Compound, Case, Theory, Wiberg bond order (WBO) of the silicon–oxygen bond to the leaving group, Central Si atomic charge (IAO) [e], Intrinsic atomic orbital (IAO) charge of the departing oxygen [e]
INT3 species formed when water cleaves the Si-O bond of the SiO2 cluster model SiF3-OSiH3 in aqueous solution, "2 further explicit waters, in pure water, associative path; at this point: adduct", ωB97M-V/SMD//B3LYP-D4, 0.42, 2.03, -0.86